Computed values

Crystal	Space group	Method	ΔH_f [eV atom⁻¹]
ScMn4Pd15	No. 123	r²SCAN	-0.46